First-principles data

NiPu₂S₄Tl [No. 63] was studied in HSE06, where its theoretical minimum direct energy gap equals 0.81 eV.
CaSe₂O₅ (calcium diselenite) [No. 61] was studied in r2SCAN, where its nearest-neighbour Se–O distance equals 1.66 Å and its nearest-neighbour Ca–O distance equals 2.35 Å.
Within r²SCAN+rVV10, C₁₄H₁₇NO₃S [No. 4] is found to have a nearest-neighbour H–N distance of 1.03 Å, a nearest-neighbour C–H distance of 1.08 Å, a shortest C–C bond length of 1.38 Å and a nearest-neighbour O–S distance of 1.45 Å.
In₄Se₇Sn [No. 7] was studied in r²SCAN+rVV10 shifted to the HSE06 gap, where its refractive index at 589 nm nearly parallel to a* equals 2.85, its n (E ∥ b, λ = 589 nm) equals 2.87 and its index of refraction at 589 nm for light polarized 7° from the c-axis equals 2.96.
Within r2SCAN, Ca4Pt2Ag [R-3m] is found to have a mean Bader atomic volume of calcium of 15.0 Å^3, a mean Bader atomic volume of platinum of 42.9 Å^3 and a mean Bader atomic volume of silver of 27.2 Å^3.
Cd₂CsKSb₂ [No. 164] was studied in r²SCAN+rVV10, where its Pugh's ratio B/G equals 1.47, its longitudinal sound velocity vL equals 3.13 km s⁻¹, its transverse elastic wave velocity vt equals 1.87 km s⁻¹, its average acoustic velocity equals 2.07 km s⁻¹, its Debye temperature θD equals 186 K and its glass limit of κ_lat equals 0.35 W/(m K).
In₂Pt₃Sn₂ [No. 12] was studied in r2SCAN, where its unscreened free-carrier plasma energy ħω_p equals 5.32 eV, its smallest principal Drude plasma energy ħω_p equals 4.09 eV, its ħω of the lowest plasmon equals 13.01 eV, its plasmonic quality factor −ε1/ε2 at 633 nm equals 0.29, its solar-weighted absorptance of an optically thick sample equals 39 % and its daylight transmittance of a 10 nm film equals 29 %.
Co₂LaPSi [No. 107] was studied in r2SCAN, where its Im ε_inter at ħω = 3 eV equals 11 and its Im ε_inter at ħω = 5 eV equals 8.4.
PdZn₂Zr [No. 11] was studied in r2SCAN, where its plasma frequency ωp equals 3.81 eV, its rms Fermi velocity ⟨v_F²⟩^(1/2) equals 3.58 ×10⁵ m/s, its ρ0 × λ equals 13.5 ×10⁻¹⁶ Ω m², its lowest plasma frequency ωp equals 3.63 eV, its largest principal plasma frequency equals 3.92 eV and its best-axis ρλ equals 12.7 ×10⁻¹⁶ Ω m².
Within r2SCAN, Ca3CuAu3 [C2/m] is found to have a Fermi-level density of states g(EF) in the presence of SOC of 0.50 per eV per atom.
Na3La3PaS8 [R-3m] was studied in r²SCAN+rVV10 shifted to the HSE06 gap, where its ordinary index no at 589 nm (E ⊥ c) equals 2.31 and its refractive index nc at 589 nm equals 2.11.
AlCoHf [No. 189] was studied in r2SCAN, where its unscreened free-carrier plasma energy ħω_p equals 2.62 eV, its smallest principal Drude plasma energy ħω_p equals 2.14 eV, its ħω of the lowest plasmon equals 17.58 eV, its solar-weighted absorptance of an optically thick sample equals 46 %, its daylight transmittance of a 10 nm film equals 15 % and its spectral width of the indefinite-permittivity range equals 0.00 eV.